Simulation summary

low-density a-InGaZnO₄ (ρ = 5.53 g/cm³), Zn atom (neighbours O at 1.92, 1.99 and 2.06 Å; H at 1.66 Å; nearest metal Zn at 3.21 Å; 1.66 Å from the defect) at an O vacancy holding one H (charge -1; as H on metal; the missing O was bonded to 1 In, 1 Ga and 2 Zn; nearest metals Zn at 1.9 Å, Ga at 1.9 Å, In at 2.3 Å, Zn at 2.4 Å and Ga at 3.5 Å) by LAK ΔSCF on r2SCAN geometries (remark: not checked against measurements; a learned potential made the glass; it may ionize in a larger cell; metals trap two of the electrons, and in HSE06 such forms are almost never as stable as charge +1; without the cell's charged background, about 0.2 eV higher per unit of positive charge) -> core-level Zn 2p binding-energy shift (relative to its element's mean in the defect-free film) -0.12 eV
amorphous In-Ga-Zn oxide (In:Ga:Zn = 1:1:4), Zn atom (neighbours O at 1.95, 1.96 and 2.03 Å; H at 1.70 Å; nearest metal Zn at 2.68 Å; 1.7 Å from the defect) at interstitial H (charge -1; as H on metal; nearest metals Zn at 1.7 Å, In at 1.9 Å, Zn at 2.5 Å, In at 2.9 Å and Zn at 3.2 Å) by HSE06 ΔSCF on r2SCAN geometries (remark: not checked against measurements; a learned potential made the glass; usually not the lowest form at this charge; without the cell's charged background, about 0.2 eV higher per unit of positive charge) -> core-level Zn 2p binding-energy shift (relative to its element's mean in the defect-free film) 0.49 eV
amorphous In-Ga-Zn-O (In:Ga:Zn = 10:1:1), Zn atom (neighbours O at 1.87, 1.91, 1.96 and 2.12 Å; nearest metal In at 3.01 Å; 2.76 Å from the defect) at interstitial H (charge +1; as a hydroxyl; nearest metals In at 2.5 Å, In at 2.6 Å, Zn at 2.8 Å, In at 3.1 Å and Ga at 3.3 Å) by HSE06 ΔSCF on r2SCAN geometries (remark: not checked against measurements; a learned potential made the glass; without the cell's charged background, about 0.2 eV higher per unit of positive charge) -> core-level Zn 2p binding-energy shift (relative to its element's mean in the defect-free film) 0.38 eV
amorphous In-Ga-Zn-O (In:Ga:Zn = 1:1:2), metal atom (of those within 4 Å) whose 1s level changes most at an O vacancy (charge +2) by LAK ΔSCF on r2SCAN geometries (remark: not checked against measurements; a learned potential made the glass; without the cell's charged background, about 0.2 eV higher per unit of positive charge; some sites include a lasting rearrangement of the glass) -> core-level Zn 2p binding-energy shift (relative to its element's mean in the defect-free film, mean over 9 sites where that is Zn) 0.72 eV, core-level Zn 2p binding-energy shift (relative to its element's mean in the defect-free film, lowest of 9 sites where that is Zn) 0.50 eV, core-level Zn 2p binding-energy shift (relative to its element's mean in the defect-free film, highest of 9 sites where that is Zn) 0.95 eV
amorphous In-Ga-Zn-O (In:Ga:Zn = 4:1:1), Zn atom (neighbours O at 2.03, 2.06, 2.11 and 2.12 Å; H at 1.77 Å; nearest metal In at 2.99 Å; 1.77 Å from the defect) at interstitial H (charge -1; as H on metal; nearest metals Zn at 1.8 Å, In at 1.8 Å, In at 2.8 Å, Ga at 2.9 Å and In at 3.0 Å) by r2SCAN ΔSCF (remark: not checked against measurements; a learned potential made the glass; usually not the lowest form at this charge; without the cell's charged background, about 0.2 eV higher per unit of positive charge) -> core-level Zn 2p binding-energy shift (relative to its element's mean in the defect-free film) -0.09 eV
amorphous In-Ga-Zn-O (In:Ga:Zn = 1:3:2), Zn atom (neighbours O at 1.90, 1.90 and 1.96 Å; nearest metal Zn at 2.74 Å; 2.41 Å from the defect) at an O vacancy (charge +2; the missing O was bonded to 1 In, 1 Ga and 1 Zn; nearest metals Zn at 2.4 Å, In at 2.9 Å, Ga at 3.2 Å, Ga at 3.3 Å and Ga at 3.4 Å) by HSE06 ΔSCF on r2SCAN geometries (remark: not checked against measurements; a learned potential made the glass; without the cell's charged background, about 0.2 eV higher per unit of positive charge) -> core-level Zn 2p binding-energy shift (relative to its element's mean in the defect-free film) 0.98 eV
amorphous Ga-Zn oxide (Ga:Zn = 1:2), Zn atom (with a share of the trapped electrons; neighbours O at 2.00, 2.01 and 2.04 Å; nearest metal Ga at 2.36 Å; 4.55 Å from the defect) at interstitial H (charge -1; as a hydroxyl; nearest metals Ga at 2.3 Å, Ga at 2.5 Å, Ga at 2.6 Å, Zn at 3.1 Å and Zn at 3.1 Å) by HSE06 ΔSCF on r2SCAN geometries (remark: not checked against measurements; a learned potential made the glass; metals trap two of the electrons, and in HSE06 such forms are almost never as stable as charge +1; without the cell's charged background, about 0.2 eV higher per unit of positive charge) -> core-level Zn 2p binding-energy shift (relative to its element's mean in the defect-free film) -0.49 eV
amorphous In-Ga-Zn-O (In:Ga:Zn = 1:3:6), Zn atom (with a share of the trapped electrons; neighbours O at 2.00, 2.11 and 2.21 Å; nearest metal Zn at 2.50 Å; 1.53 Å from the defect) at an O vacancy (charge 0; the missing O was bonded to 1 Ga and 3 Zn; nearest metals Zn at 1.5 Å, Zn at 1.6 Å, Zn at 1.9 Å, Ga at 2.6 Å and Zn at 3.1 Å) by r2SCAN ΔSCF (remark: not checked against measurements; a learned potential made the glass; includes a lasting rearrangement of the glass) -> core-level Zn 2p binding-energy shift (relative to its element's mean in the defect-free film) 0.32 eV
amorphous In-Ga-Zn-O (In:Ga:Zn = 2:2:1), Zn atom (neighbours O at 1.98, 1.99, 2.01, 2.06 and 2.27 Å; nearest metal Ga at 2.72 Å), defect-free, quenched sample 4 by LAK ΔSCF on r2SCAN geometries (remark: not checked against measurements; a learned potential made the glass) -> core-level Zn 2p binding-energy shift (relative to its element's mean in the defect-free film) -0.31 eV
amorphous SiO₂ on an amorphous InGaZnO₄ substrate, Zn atom (bonded to 4 O at 1.92 to 2.00 Å; 2.4 Å from the defect's centre; 0.4 Å into the amorphous InGaZnO4 from the interface) at an O vacancy with added 2 H (charge +2; 1.0 Å into the amorphous SiO2 from the interface) in a stack by PBEsol ΔSCF on HSE06 geometries (remark: atoms' shifts narrowly missed their lab check; one small model of the interface; includes a wider rearrangement of the stack) -> core-level Zn 2p binding-energy shift (relative to the same atom without the defect) 0.58 eV, initial-state part of the Zn 2p shift (relative to the same atom without the defect) 0.69 eV, final-state (screening) part of the Zn 2p shift (relative to the same atom without the defect) -0.11 eV
amorphous In-Ga-Zn oxide (In:Ga:Zn = 4:2:3), Zn atom (neighbours O at 1.89, 1.94, 2.03 and 2.12 Å; nearest metal Zn at 2.99 Å), defect-free, quenched sample 3 by LAK ΔSCF on r2SCAN geometries (remark: not checked against measurements; a learned potential made the glass) -> core-level Zn 2p binding-energy shift (relative to its element's mean in the defect-free film) -0.09 eV
amorphous In-Ga-Zn-O (In:Ga:Zn = 2:1:2), Zn atom (neighbours O at 1.93, 1.99 and 2.17 Å; H at 1.60 Å; nearest metal Ga at 2.82 Å; 1.6 Å from the defect) at an O vacancy holding one H (charge -1; as H on metal; the missing O was bonded to 2 In, 1 Ga and 1 Zn; nearest metals Zn at 1.9 Å, In at 2.0 Å, In at 2.5 Å, Ga at 2.6 Å and Zn at 3.2 Å) by HSE06 ΔSCF on r2SCAN geometries (remark: not checked against measurements; a learned potential made the glass; metals trap two of the electrons, and in HSE06 such forms are almost never as stable as charge +1; without the cell's charged background, about 0.2 eV higher per unit of positive charge) -> core-level Zn 2p binding-energy shift (relative to its element's mean in the defect-free film) 0.54 eV
amorphous oxide of In and Zn in the atomic ratio 1:3, Zn atom (neighbours O at 1.98, 2.00, 2.03 and 2.06 Å; nearest metal Zn at 2.81 Å; 2.42 Å from the defect) at interstitial H (charge +1; as a hydroxyl; nearest metals Zn at 2.4 Å, Zn at 2.4 Å, Zn at 2.4 Å, In at 2.5 Å and In at 2.7 Å) by r2SCAN ΔSCF (remark: not checked against measurements; a learned potential made the glass; without the cell's charged background, about 0.2 eV higher per unit of positive charge) -> core-level Zn 2p binding-energy shift (relative to its element's mean in the defect-free film) 0.19 eV
AlN, zinc on the aluminum site neighboring interstitial hydrogen, charge 0, atom: Zn with 1 H at 1.78 Å and 4 N at 1.94 to 2.43 Å, part of the defect by HSE06 ΔSCF on r2SCAN geometries (remark: such values missed their lab check, which had only other elements) -> core-level Zn 2p binding-energy shift (relative to Zn on Al's site at charge -1) 1.36 eV
amorphous oxide of Ga and Zn in the atomic ratio 1:5, metal atom (of those within 4 Å) whose 1s level changes most at interstitial H (charge +1) by LAK ΔSCF on r2SCAN geometries (remark: not checked against measurements; a learned potential made the glass; without the cell's charged background, about 0.2 eV higher per unit of positive charge; some sites include a lasting rearrangement of the glass) -> core-level Zn 2p binding-energy shift (relative to its element's mean in the defect-free film, mean over 6 sites where that is Zn) 0.22 eV, core-level Zn 2p binding-energy shift (relative to its element's mean in the defect-free film, lowest of 6 sites where that is Zn) -0.14 eV, core-level Zn 2p binding-energy shift (relative to its element's mean in the defect-free film, highest of 6 sites where that is Zn) 0.69 eV
amorphous oxide of Ga and Zn in the atomic ratio 1:1, Zn atom (neighbours O at 1.97, 1.98 and 2.06 Å; H at 1.65 Å; nearest metal Ga at 2.93 Å; 1.65 Å from the defect) at interstitial H (charge -1; as H on metal; nearest metals Zn at 1.7 Å, Zn at 1.9 Å, Ga at 2.4 Å, Ga at 3.2 Å and Zn at 3.3 Å) by HSE06 ΔSCF on r2SCAN geometries (remark: not checked against measurements; a learned potential made the glass; usually not the lowest form at this charge; without the cell's charged background, about 0.2 eV higher per unit of positive charge) -> core-level Zn 2p binding-energy shift (relative to its element's mean in the defect-free film) 0.06 eV